Computed values

r²SCAN run on O2 interstitial in amorphous InGaZnO4 with a low mass density of 5.24 g cm⁻³, charge -1, as a superoxide ion, with O bonded to Zn at 2.00 Å, and O bonded to In at 2.32 Å (remark: a learned potential made the glass) finished: bond length d(O-O) = 1.325 Å, wavenumber of the highest harmonic normal mode of the defect in a frozen host = 1187 cm^-1, average Bader charge of those O atoms = -0.38 e
r²SCAN run on interstitially incorporated O2 molecule in amorphous indium-gallium oxide (In:Ga molar ratio of 2:1), charge -2, as a peroxide ion, with O bonded to Ga at 1.94 Å, In at 2.20 Å, and O bonded to In at 2.27 Å (remark: a learned potential made the glass) finished: bond length d(O-O) = 1.484 Å, wavenumber of the highest harmonic normal mode of the defect in a frozen host = 837 cm^-1, average Bader charge of those O atoms = -0.71 e